| Compound | Symmetry | Functional | Remark | Mixing energy relative to ZnTe and ZnSe in the F-43m structure [meV per atom] |
|---|---|---|---|---|
| ordered ZnTe0.25Se0.75 | P-43m | B1WC | doubtful: it includes the strain energy of another functional's geometry | 18.69 |
| ordered ZnTe0.75Se0.25 | P-43m | DFT-HSE06 | doubtful: it includes the strain energy of another functional's geometry | 17.13 |